Q: What does DFT (r2SCAN) give for a Zn atom (neighbours O at 1.93, 1.95 and 1.98 Å; H at 1.70 Å; nearest metal Ga at 3.07 Å; 1.7 Å from the defect) at an O vacancy holding two H (charge 0; as two H on metals; the missing O was bonded to 2 In and 1 Zn; nearest metals In at 2.0 Å, Zn at 2.1 Å, In at 2.1 Å, Zn at 3.6 Å and Zn at 3.6 Å) in amorphous InGaZnO4 of low density (5.53 g/cm³) (remark: not checked against measurements; a learned potential made the glass; with the core hole its sign may differ)?
A: The initial-state Zn 1s core-level binding energy shift relative to the Zn average in the defect-free film is 0.38 eV and the Zn 1s binding energy shift without final-state effects, relative to the same atom in the absence of the defect is 0.70 eV.